Zn4SeO3 in P-43m by AM05 → mixing enthalpy with respect to F-43m ZnSe and F-43m ZnO 141.4 meV per atom